LuB6 in Pm-3m
functional: BLYP
volume: 10 Å³/atom

rhombohedral AgCu₅Al₂ in R3̄m
functional: EAM (force field)
volume: 14 Å³/atom

monoclinic MnPt₃O₈ in C2/m, under biaxial strain of -1.5% in the (001) plane
functional: PBE
volume: 11 Å³/atom

rhombohedral NiCu₅Al₂ in R3̄m, under biaxial strain of -1% in the (112̄0) plane
functional: WC
volume: 12 Å³/atom